VPt3 in Pm-3m was studied in DFT-r2SCAN, where its vibrational contribution to the free energy at 50 K equals 26 meV/atom, its vibrational contribution to the free energy at 100 K equals 22 meV/atom, its vibrational contribution to the free energy at 200 K equals 0.0 meV/atom, its vibrational contribution to the free energy at 298 K equals -32 meV/atom, its vibrational contribution to the free energy at 600 K equals -176 meV/atom and its vibrational contribution to the free energy at 1000 K equals -426 meV/atom.